{"compound": "CH3CCHN(CH3)CH3 adsorbed on Al/Ni-terminated NiAl(110)", "method": "optB88-vdW//rev-vdW-DF2", "remark": "the same calculation in rev-vdW-DF2 missed its lab check", "formation energy (against CH4(g), NH3(g) and H2(g)) [eV]": 4.51}
{"compound": "interstitial H near the interface of amorphous SiO2 on amorphous InGaZnO4 (model 2)", "system": "0.4 Å into the amorphous SiO2 from interface 2, bonded to 1 O at charge +1, bonded to 1 Zn at charge -1, Fermi level at the VBM of amorphous InGaZnO4, against H2 molecules", "method": "HSE06 hybrid DFT", "remark": "one site in one model; its depth differs with its charge; not checked against measurements", "formation energy (charge +1) [eV]": -3.32, "formation energy (charge -1) [eV]": 3.44}
{"compound": "one added water molecule (whole or as two hydroxyls) in amorphous Ga-Zn oxide (Ga:Zn = 5:1)", "system": "at a site beside a void where it rests at charge 0 as two hydroxyls, with O bonded to Ga at 1.93 Å, Ga at 2.10 Å, and O bonded to Ga at 1.90 Å, Ga at 1.97 Å, Fermi level at the conduction band minimum, against water vapour", "method": "HSE06 (relaxed in HSE06)", "remark": "a learned potential made the glass; not checked against measurements, and a related check on crystals missed; without dispersion; one site in one model", "formation energy (charge 0) [eV]": 0.18}
{"compound": "CHCHC on the (0001) surface of ruthenium precovered with 11.8 oxygen atoms per nm²", "system": "lateral cell area: 1.02 nm²", "method": "r2SCAN+rVV10//rev-vdW-DF2", "remark": "the same calculation in rev-vdW-DF2 missed its lab check on clean surfaces; the layer rearranges into a higher form than its reference, and a lower one may exist", "formation energy (against CH4(g) and H2(g)) [eV]": 4.63, "change in adsorption energy from the clean surface (positive if weaker) [eV]": 1.81}
{"compound": "TaHF4 adsorbed on Al-terminated Al3Ta(110)", "method": "rev-vdW-DF2", "remark": "this method missed its lab check", "formation energy (against Ta(s), HF(g) and H2(g)) [eV]": -6.21}
{"compound": "interstitial O atom close to the interface of a-Al₂O₃ with bixbyite-type In₂O₃(001)", "system": "1.9 Å into the amorphous Al2O3 from interface 2, bonded to 2 Al + 1 In at charge +2, bonded to 4 Al at charge -2, Fermi level at the VBM of bixbyite In2O3, against O2 molecules", "method": "HSE06 hybrid DFT", "remark": "one site in one model; the defect moves or rebonds away from this site; its depth differs with its charge; a lower state of another sort isn't counted; not checked against measurements", "formation energy (charge +2) [eV]": -0.27}
{"compound": "CHCHCHCHCH* on Si-terminated NiSi₂(111)", "method": "RPBE//rev-vdW-DF2", "remark": "the same calculation in rev-vdW-DF2 missed its lab check", "formation energy (against CH4(g) and H2(g)) [eV]": 7.04}
{"compound": "CH₃C(N)CO on Cu(111)", "method": "optB88-vdW//rev-vdW-DF2", "remark": "the same calculation in rev-vdW-DF2 missed its lab check", "formation energy (against CH4(g), NH3(g), H2O(g) and H2(g)) [eV]": 4.90}
{"compound": "SiH2CH2CHCH2 adsorbed on Co/Si-terminated CoSi(100)", "method": "rev-vdW-DF2", "remark": "this method missed its lab check", "formation energy (against CH4(g), SiH4(g) and H2(g)) [eV]": 0.55}
{"compound": "PFO on Rh(211)", "method": "rev-vdW-DF2", "remark": "this method missed its lab check", "formation energy (against H2O(g), PH3(g), HF(g) and H2(g)) [eV]": -2.80}
{"compound": "F_O in amorphous In-Ga-Zn-O (In:Ga:Zn = 4:2:3)", "system": "O site, d(O–Ga) = 1.89, 1.92 Å and d(O–In) = 2.29, 2.30 Å in the defect-free cell, E_F = E_CBM, chemical potentials from ½F₂ and ½O₂", "method": "r2SCAN meta-GGA", "remark": "a learned potential made the glass; not checked against measurements; one site in one model", "formation energy (charge +1) [eV]": -1.02}
{"compound": "Ir(C2H4)2Cp adsorbed on Ir(211) precovered with 5.5 H per nm²", "system": "lateral cell area: 1.82 nm²", "method": "optB88-vdW//rev-vdW-DF2", "remark": "the same calculation in rev-vdW-DF2 missed its lab check on clean surfaces", "formation energy (against Ir(C2H4)2Cp(g)) [eV]": -2.50, "change in adsorption energy from the clean surface (positive if weaker) [eV]": 1.01}
{"compound": "H interstitial in an amorphous Ga-Zn mixed oxide (Ga:Zn = 1:5 by moles of metal)", "system": "mean over sites, E_F = E_c, versus ½H₂", "method": "HSE06 (relaxed in HSE06)", "remark": "a learned potential made the glass; not checked against measurements; some of its traps are shallow in r2SCAN, and may ionise in a larger cell", "formation energy (charge -1) [eV]": 0.41}
{"compound": "SiH₃SiH adsorbed on C49 TiSi₂(021) with Si termination (a < c < b setting)", "method": "optB88-vdW//rev-vdW-DF2", "remark": "the same calculation in rev-vdW-DF2 missed its lab check", "formation energy (against SiH4(g) and H2(g)) [eV]": -0.70}
{"compound": "Mo(CO)₄ on Mo(111)", "method": "RPBE//rev-vdW-DF2", "remark": "the same calculation in rev-vdW-DF2 missed its lab check", "formation energy (against Mo(s), CH4(g), H2O(g) and H2(g)) [eV]": 5.55}
{"compound": "CNH on the Ni/Si-terminated NiSi(010) surface (b < a < c setting)", "method": "optB88-vdW//rev-vdW-DF2", "remark": "the same calculation in rev-vdW-DF2 missed its lab check", "formation energy (against CH4(g), NH3(g) and H2(g)) [eV]": 1.71}